With PBE+U, we obtain for SrAs2V2O8 (R-3, #148) a formation energy of -2.21 eV/atom.